When InSb$_{2}$S$_{4}$I (space group C2/m) is calculated with r²SCAN+rVV10, the electron DOS mass is 1.10 m_e, the electron effective mass in the lightest direction is 0.17 m_e, the electron effective mass in the heaviest direction is 5.15 m_e, the energy separation to the next conduction band at the CBM is 0.45 eV, the hole DOS mass is 2.88 m_e and the m$_{h}$* along the lightest direction is 1.17 m_e.
We ran r²SCAN on 2H-LiTaS$_{2}$ (space group P6$_{3}$/mmc) and found that its slope of wavenumber versus pressure for the highest mode at the Brillouin zone centre is 7.94 cm⁻¹ per GPa, its mode Grüneisen parameter of the highest-frequency zone-center phonon is 1.52, its pressure derivative of the highest Raman-active phonon frequency is 3.12 cm⁻¹ per GPa, its smallest zone-centre mode Grüneisen parameter γ$_{i}$ (ω > 50 cm⁻¹) is 0.68, its B (hydrostatic compression) is 89 GPa and its maximum phonon frequency ω$_{max}$ at the Gamma point (no NAC) is 465 cm-1.
We ran PBEsol, harmonic on TlPaO$_{4}$ (space group R$\bar{3}$m) and found that its lowest zone-centre optic phonon wavenumber calculated with PBEsol (negative when imaginary) is 75 cm-1, its ω$_{max}$(Γ) (PBEsol, no NAC) is 523 cm-1, its minimum phonon wavenumber over wave vectors that double the unit cell (DFT-PBEsol, negative when imaginary) is 51 cm-1, its PBEsol frequency of the most unstable phonon mode (negative, or 0 if no mode is unstable) is 0 cm-1, its highest phonon frequency calculated with PBEsol is 671 cm-1 and its PBEsol mean phonon frequency ⟨ω⟩ is 281 cm-1.
When CeZr$_{2}$O$_{6}$ (space group Pca2$_{1}$) is calculated with r²SCAN, the crystal density is 6.35 g/cm^3, the ΔE vs. competing phases is 43 meV/atom and the energy of cohesion is 7.29 eV per atom.
We ran PBEsol with the coupling to phonons on La$_{2}$TeI$_{2}$ (space group R$\bar{3}$m) and found that its Sommerfeld coefficient is 9.05 mJ/(mol K²).
When PbHgMo$_{2}$S$_{4}$ (space group P3m1) is calculated with r²SCAN, the mean atomic volume is 22 Å³ per atom.
We ran r²SCAN+rVV10 on AcBiTe$_{4}$ (space group P4/nmm) and found that its magnetization M is 0.0 μ_B/atom.
When Sr$_{3}$Cu$_{3}$Zn (space group R3m) is calculated with r²SCAN, for the best-conducting or the mean polarisation, the lowest plasmon energy ħω_p (highest-conductivity or averaged polarization) is 5.83 eV.
We ran r²SCAN on CuI (space group P-3m1) and found that its electron DOS mass is 0.26 m_e, its electron effective mass in the lightest direction is 0.19 m_e, its electron effective mass in the heaviest direction is 0.32 m_e, its energy separation to the next conduction band at the CBM is 1.50 eV, its hole DOS mass is 4.16 m_e and its m$_{h}$* along the lightest direction is 2.22 m_e. Measurements on CuI (F-43m) find a hole mass of 1.4 m_e (from emission band temperature shift, exciton-electron collision emission). Measurements on CuI (γ, zincblende, F-43m) find an electron mass of 0.3 m_e.
When Lu2OsAu (space group Fm-3m) is calculated with GGA-PBEsol, the magnetization M is 0.0 μ_B/atom.
We ran derived from a calculation of effective masses (r²SCAN on HSE06+D3's structure, without spin-orbit coupling) on LuTeCl (space group Pmmn) and found that its avg. in-plane m$_{h}$* from r2SCAN is 0.29 m_e.
When ScGaO3 (space group R3c) is calculated with r²SCAN (remark: without LO-TO splitting), the ω$_{max}$(Γ) is 664 cm-1.
We ran r²SCAN on NiPtZn2 (space group P4/mmm) and found that its mean atomic volume is 13 Å³ per atom.
When BaSnCl$_{4}$ (space group Amm2) is calculated with r²SCAN, the E$_{form}$ is -2.0 eV per atom.
When Ga$_{2}$ICl$_{7}$ (space group C2) is calculated with rev-vdW-DF2, the crystal density is 2.83 g/cm^3 and the ΔE vs. competing phases is 26 meV/atom.
When Pa$_{2}$CO$_{2}$ (space group P$\bar{3}$m1) is calculated with r²SCAN, the magnetization M is 0.0 μ_B/atom.
We ran r²SCAN on Y$_{2}$Cu$_{2}$Al (space group Cmmm) and found that its mean atomic volume is 20 Å³ per atom.
We ran r²SCAN on LiInBi (space group F$\bar{4}$3m) and found that its magnetization M is 0.0 μ_B/atom.
When Tb$_{2}$HgTl$_{3}$ (space group Cmmm) is calculated with r²SCAN, the ΔE vs. competing phases is 13 meV/atom and the N(E$_{F}$) is 0.55 per eV per atom.
When Th$_{4}$Os$_{3}$ (space group I$\bar{4}$3d) is calculated with PBEsol, quasi-harmonic to first order, the average linear thermal expansion coefficient at room temperature (PBEsol) is 8.5 10⁻⁶/K, the average linear thermal expansion coefficient from 300 to 1000 K calculated with PBEsol is 8.6 10⁻⁶/K, the mode-averaged Grüneisen parameter at room temperature calculated with the PBEsol functional is 1.72 and the thermal pressure coefficient αK_T at room temperature (PBEsol) is 2.99 MPa/K.
We ran HSE on K$_{2}$Na$_{2}$BaSb$_{2}$ (space group R$\bar{3}$m) and found that its calculated energy band gap is 1.4 eV.
We ran r²SCAN+rVV10 on Tl$_{2}$SrO$_{2}$ (space group R$\bar{3}$m) and found that its m$_{h}$* along the heaviest direction is 1.09 m_e, its VB1–VB2 splitting at the VBM is 1.12 eV, its closest approach in energy of the next band to the lowest conduction band in the vicinity of the CBM is 3.62 eV, its minimum VB1–VB2 splitting over states near the VBM is 0.89 eV, its energy of the lowest opposite-spin conduction state above the conduction band minimum is 0.00 eV and its splitting between the spin-up and spin-down valence band maxima is 0.00 eV.
When Li$_{2}$ZnI$_{4}$ (space group Pmn2$_{1}$) is calculated with r²SCAN, of the electrons alone, at long wavelengths, the birefringence is 0.017 and the refractive index is 1.876.
We ran r²SCAN on Ba2PaS6 (space group I-4m2) and found that its crystal density is 4.93 g/cm^3, its ΔE vs. competing phases is 70 meV/atom, its energy of cohesion is 4.92 eV per atom and its N(E$_{F}$) is 0.31 per eV per atom.
When FeCu$_{2}$Be$_{3}$ (space group P4/mmm) is calculated with r²SCAN, the magnetization M is 0.3 μ_B/atom.
When ZnGa$_{2}$Se$_{4}$ (space group P$\bar{4}$2m) is calculated with r²SCAN+rVV10, the electron effective mass in the lightest direction is 0.18 m_e, the electron effective mass in the heaviest direction is 0.18 m_e, the electron DOS mass is 0.17 m_e, the energy separation to the next conduction band at the CBM is 0.61 eV, the closest approach in energy of the next band to the lowest conduction band in the vicinity of the CBM is 0.55 eV and the m$_{h}$* along the lightest direction is 0.63 m_e.
We ran r²SCAN on Li$_{2}$PdCu (space group Immm) and found that its crystal density is 5.83 g/cm^3, its ΔE vs. competing phases is 28 meV/atom and its N(E$_{F}$) is 0.25 per eV per atom.
When Cs$_{2}$SrCl$_{4}$ (space group Pbam) is calculated with PBE0, the electronic band gap at the PBE0 level is 6.97 eV.
We ran GGA-PBE on HfTeCl$_{2}$ (space group Immm) and found that its mean atomic volume is 33 Å³ per atom.
When Ba$_{3}$CdNb$_{2}$O$_{9}$ (space group P$\bar{3}$m1) is calculated with r²SCAN, the ΔE vs. competing phases is -40 meV/atom.
When Y$_{3}$RuI$_{3}$ (space group P2$_{1}$/m) is calculated with r²SCAN+rVV10, the maximum directional plasma frequency ω$_{p}$,max is 1.33 eV and the plasma frequency spread Δω$_{p}$ (max − min) is 0.95 eV.
We ran anisotropic Eliashberg theory in PBEsol on LaRhH$_{3}$ (space group Pm$\bar{3}$m) and found that its anisotropic Eliashberg T$_{c}$ is 2.1 K.